DFT results

compound & system & theory & remark & electronic energy of the doublet relative to the quartet [eV] \\
\hline
gaseous Mo(OH)3 & name: trihydroxomolybdenum & PBE0-D3(BJ)//ωB97X-D3(BJ) & the doublet is spin-contaminated, so the true gap may differ much & 0.64 \\
gaseous MoF2(NH2) & name: amidodifluoromolybdenum & PBE0-D3(BJ)//ωB97X-D3(BJ) & the doublet is spin-contaminated, so the true gap may differ much & 0.61 \\
gaseous MnMe(CO)2⁻ & quartet, anion of: dicarbonyl(methyl)manganese & B2GP-PLYP-D3(BJ)//ωB97X-D3(BJ) & the doublet is spin-contaminated, so the true gap may differ much & 0.20 \\
gaseous TiBr2⁻ & quartet, anion of: titanium dibromide & B2GP-PLYP-D3(BJ)//ωB97X-D3(BJ) & a ground state's spin is unsure & 0.15 \\
gaseous Ru(CNMe)⁺ & quartet, cation of: (methyl isocyanide)ruthenium & ωB97M-V//ωB97X-D3(BJ) & the doublet is spin-contaminated, so the true gap may differ much & 0.41 \\
gaseous MoBr2(CO)⁻ & quartet, anion of: dibromo(carbonyl)molybdenum & B2GP-PLYP-D3(BJ)//ωB97X-D3(BJ) & the doublet is spin-contaminated, so the true gap may differ much & 0.00 \\
gaseous ReO(OMe)⁺ & quartet, cation of: methoxooxorhenium & r²SCAN-D4//ωB97X-D3(BJ) & the doublet is spin-contaminated, so the true gap may differ much & 0.45 \\
gaseous Rh(NMe2)⁺ & quartet, cation of: (dimethylamido)rhodium & r²SCAN-D4//ωB97X-D3(BJ) & the doublet is spin-contaminated, so the true gap may differ much; a ground state's spin is unsure & 0.15 \\